r2SCAN+U+rVV10 shifted to the HSE06 gap gives NiC4O4·6H2O (space group P2_1/c, No. 14) a nb(589 nm) of 1.57, a n(589 nm) at 25° from c of 1.59 and a refractive index n at 30° from [100] (λ = 589 nm) of 1.80.
r2SCAN+rVV10 shifted to the HSE06 gap gives C5H2S4 (space group P2_12_12_1, No. 19) an index of refraction for a-polarized light (589 nm) of 1.87, a nb(589 nm) of 2.93 and a real part of the refractive index for E ∥ c at 589 nm of 2.24.
r2SCAN+rVV10 shifted to the HSE06 gap predicts that RbGdTe2 (space group R-3m, No. 166) has an ordinary refractive index at 589 nm of 2.95 and a real part of the refractive index for E ∥ c at 589 nm of 2.60.
r2SCAN+rVV10 shifted to the HSE06 gap predicts that Rb3Sm2HoTe6 (space group C2/m, No. 12) has a refractive index at 589 nm normal to the ab plane of 2.58, a nb(589 nm) of 2.88 and an index of refraction for a-polarized light (589 nm) of 2.88.
r2SCAN+U+rVV10 shifted to the HSE06 gap gives TiRuCl6 (space group P31m) an ordinary refractive index at 589 nm of 2.15 and a real part of the refractive index for E ∥ c at 589 nm of 3.00.
r2SCAN shifted to the HSE06 gap predicts that Sb6O13 (space group P21/m) has a refractive index n at 18° from [100] (λ = 589 nm) of 2.04, a n(589 nm) at 17° from c of 2.08 and a nb(589 nm) of 2.10.
r2SCAN shifted to the HSE06 gap predicts that MnSc2ZrS6 (space group R3, No. 146) has an ordinary refractive index at 589 nm of 3.14 and a real part of the refractive index for E ∥ c at 589 nm of 3.23.
r2SCAN+rVV10 shifted to the HSE06 gap predicts that C12H14O4S3 (space group P-1, No. 2) has a refractive index n at 24° from [100] (λ = 589 nm) of 1.63, a n(589 nm) at 23° from c of 1.93 and a 589 nm refractive index along an indicatrix axis inclined at 25° to b of 2.06.
r2SCAN shifted to the HSE06 gap gives LaEuGe2O7 (space group C2, No. 5) a n(589 nm) at 11° from c of 1.73, a nb(589 nm) of 1.78 and a refractive index n at 23° from [100] (λ = 589 nm) of 1.78.
r2SCAN+rVV10 shifted to the HSE06 gap predicts that Ca6N2Te3 (space group R-3c, No. 167) has an ordinary refractive index at 589 nm of 2.65 and a real part of the refractive index for E ∥ c at 589 nm of 2.56.
r2SCAN+rVV10 shifted to the HSE06 gap predicts that La3ZnGaSe7 (space group P6_3, No. 173) has an ordinary refractive index at 589 nm of 2.95 and a real part of the refractive index for E ∥ c at 589 nm of 2.84.
r2SCAN shifted to the HSE06 gap gives VO(SeO4) (space group C2/c) a nb(589 nm) of 1.94, a refractive index n at 589 nm for polarisation normal to (100) of 1.95 and a real part of the refractive index for E ∥ c at 589 nm of 2.50.